DFT results

Within LDA, SnGeSi [P3m1] (biaxially strained by +2% in the (0001) plane) is found to have a density of electronic states g(E) within roughly 0.2 eV on either side of the Fermi level of 0.053 states/eV per atom. Within PET-OMat-S (machine-learned potential), NaGaO2 [R-3m] (+3% biaxial strain in the (0001) plane) is found to have a total energy per atom referenced to zero strain of 18.20 meV per atom and an average of the two in-plane principal stresses (tension taken as positive) of 8.704 GPa. Within LDA, Ta2Mo2S7Se [P3m1] is found to have a density of electronic states g(E) within roughly 0.4 eV on either side of the Fermi level of 0.343 states/eV per atom. HfZr2S2Se4 [P3m1] (+1.5% equibiaxial strain in (0001), other strain components zero) was studied in rev-vdW-DF2, where its total energy per atom referenced to zero strain equals 5.003 meV per atom and its average of the two in-plane principal stresses (tension taken as positive) equals 2.145 GPa. Within PBEsol+DMFT, Sc5Co4Ni [P4/mmm] is found to have a theoretical electronic band gap of 0.00 eV. Zr3ScV4Ge4 [I4mm] was studied in GGA-PBEsol, where its B_0 equals 152 GPa. scheelite-type CaMoO4 [I41/a] (+1% biaxial strain in the (110) plane) was studied in GGA-PBEsol, where its low-frequency dielectric constant equals 12.1. Experiment gives unstrained CaMoO4 (I41/a) a static permittivity of 9.5 (ceramic, microwave frequency, sintered with Y2O3-Li2O aid). Cd3ZnS3Te [Pm] was studied in GGA-PBEsol, where its cell volume per atom equals 25.4 Å³/atom.